RPBE predicts that Pt (space group Fm-3m, no. 225) (under (110)[001] shear, all other stress components relaxed) (remark: not checked against measurements; sensitive to the electronic smearing; in r2SCAN an instability sets in before the peak) has an engineering shear strain at peak shear stress of 16 %.